DFT results

Cu2Sn in P4/nmm, Ge_{Sn} defect, substituted fraction x = 1/8
functional: PET-OMat-S (machine-learned potential)
ΔE_sub: 0.31 eV

Pd2Au5Zn in Pbam, Ni substituting for Au (site 3 of 3), 1 in 20
functional: HSE06
ΔE_sub: 0.69 eV

Ge2STe in P21/m, (100) surface, 5.8 Å film
functional: TASK
remark: doubtful: the cell's symmetry or starting geometry may have kept it from a lower structure
computed electronic band gap: 1.38 eV

MgB(11-20) in R-3m, 7.8 Å slab
functional: HISS
E_vac − EF: 4.00 eV

FeCo2Pt3Ni2 in P4mm, Au_{Co} defect (next to 4 Co and 8 Pt), doped with 25% gold
functional: optPBE-vdW
average DOS within approximately ±0.4 eV of the Fermi level: 1.259 states/eV per atom
spin polarization near EF: -47.45 %
total magnetization of the cell: 15.47 μ_B
max. atomic spin moment ms: 2.754 μ_B

Ba3SrS2H4 in Cm
functional: PBEsol
bulk modulus B0: 39 GPa

monoclinic Pt3Si
functional: PBEsol
average DOS within approximately ±0.4 eV of the Fermi level: 0.330 states/eV per atom

hexagonal Ga2S3 in P61, Co substituting for Ga (site 1 of 2), 1 in 12
functional: PBEsol
remark: doubtful
computed largest eigenvalue gap in the neighborhood of the Fermi level: 0.567 eV
measured: undoped Ga2S3 (Cc): band gap = 3.2 eV